DFT results

Ag3Zn4F12 (space group Im-3, No. 204) / DFT (r2SCAN) / mean Bader basin volume (Ag) 16.7 Å³ / mean Bader basin volume (Zn) 8.4 Å³ / mean Bader basin volume (F) 12.8 Å³
Ba3Mn2HfO9 (space group P63/mmc) / r2SCAN+U / largest spin moment within a sphere 2.59 μB / best other order less best altermagnet -8.6 meV per magnetic atom
Ag4(SO4)Te (space group P2_13, No. 198) / DFT (r2SCAN) / bulk over shear modulus 2.75 / longitudinal sound speed 3.16 km/s / transverse sound speed 1.56 km/s / mean sound speed 1.76 km/s / Debye temperature 205 K / minimum lattice thermal conductivity 0.54 W/(m K)
hafnium triselenide (space group Cmcm, No. 63) / r2SCAN+rVV10 shifted to the HSE06 gap / calculated onset above band gap 0.86 eV / onset of direct absorption at 10 per μm 2.17 eV / direct absorption at 589 nm 6.9 per μm / efficiency of an ideal solar cell 0.5 μm thick by direct absorption 12.6 %
RhPt2Zn (space group P4/mmm, No. 123) / DFT (r2SCAN) / elastic constant (C11) 304 GPa / elastic constant (C12) 219 GPa / elastic constant (C13) 189 GPa / elastic constant (C33) 308 GPa / elastic constant (C44) 101 GPa / elastic constant (C66) 136 GPa
double perovskite Ca2InNbO6 / DFT (r2SCAN) / energy above hull 0.0 meV/atom / cohesive energy 5.91 eV/atom / density 5.11 g/cm³
KPb2CeBr8 (space group P2/m, No. 10) / hybrid DFT (HSE06) / sizes of the largest moments within atomic spheres (Ce) 0.99 μB
WPd2Ag (space group P4/mmm) / DFT (r2SCAN) / bulk modulus 183 GPa
Pt5CuAg2 (space group I4/mmm, No. 139) / DFT (r2SCAN) / nearest neighbours (Pt–Cu) 2.71 Å / nearest neighbours (Pt–Pt) 2.71 Å / nearest neighbours (Ag–Ag) 2.76 Å
La5CoIn (space group P4/mmm, No. 123) / DFT (r2SCAN) (remark: With all its spins parallel, the crystal lies 7.4 meV per spin above this order in r2SCAN, which is far less than in the model. So its spins don't follow the model, and none of these values can be relied on) / mean spins within spheres (Co) 1.26 μB
AgZnF6 (space group R-3, No. 148) / DFT (r2SCAN) / energy above hull 2 meV/atom / cohesive energy 2.77 eV/atom / density 4.67 g/cm³
HgZnPdF6 (space group P-31c, No. 163) / DFT (r2SCAN) / sizes of spin moments (with spin-orbit coupling, Pd) 1.41 μB